First-principles data

rev-vdW-DF2 predicts that adsorbed Co(CO) on Co(0001) has a shortest bond from adsorbate Co to surface Co of 2.25 Å, a d(C_ads–Co_surf), shortest of 1.88 Å, a cobalt–oxygen bond length in the adsorbate of 2.08 Å and a carbon–oxygen bond length in the adsorbate of 1.25 Å.